Simulation summary

| compound | case | functional | remark | k_L (T = 200 K) [W/(m·K)] | k_L (T = 400 K) [W/(m·K)] | k_L (T = 600 K) [W/(m·K)] |
|---|---|---|---|---|---|---|
| β-silicon carbide | Fe incorporated on the Si sublattice, neutral point defects, number density 1·10²⁰ cm⁻³ | HSE06 (partly with r2SCAN force constants) + T-matrix and Boltzmann transport | the same calculation in r2SCAN missed its lab check; may not be converged in the phonon mesh; from a small supercell, whose images affect the defect strongly | 474 | 229 | 157 |